Computed values

HfMo₃C₂N₂ in P3m1, #156
functional: HSE06
remark: doubtful: it includes the strain energy of another functional's geometry
E_form: -0.29 eV/atom

InGaAlBP₄ in I4̄, #82
functional: LDA
volume per atom: 18.4 Å³/atom